Computed values

## IrSiS in P21/c
r²SCANh results
calculated band gap: 1.83 eV

## GdBi7MnGe7Te20 in No. 8
HSE results
calculated band gap: 1.13 eV

## WTeSe in No. 186
HSE results
calculated band gap: 1.27 eV

## Mg2Be6Te3Se5 in P1
HSE results
calculated band gap: 3.01 eV

## Ta2NbTe2 in No. 139
r²SCAN+rVV10 results
calculated band gap: 0.00 eV

## KY2AgO5 in No. 127
HSE results
calculated band gap: 1.93 eV

## TaMoC in P4/nmm
revTPSS results
calculated band gap: 0.00 eV

## PbZr2O6 in No. 7
HSE results
calculated band gap: 2.22 eV

## NiAl16Hf7O40 in P1
r²SCAN0 results
calculated band gap: 3.40 eV

## TiAuAl in No. 194
r²SCAN results
calculated band gap: 0.00 eV

## LaBi10AuTa4O28 in P1
r²SCAN results
calculated band gap: 1.42 eV

## KHg4Ga5Se6S6 in No. 1
DD-r²SCANH with spin-orbit coupling results
calculated band gap: 2.32 eV

## Ni2MoO6 in Pbcn
r²SCAN+U results
calculated band gap: 0.69 eV

## Ag2In2TeS3 in C2
HSE06+D3 results
calculated band gap: 1.41 eV

## La8PdTa7O31F in No. 1
r²SCANh results
calculated band gap: 2.18 eV

## La8Pd9Se12 in No. 122
r²SCAN results
calculated band gap: 1.42 eV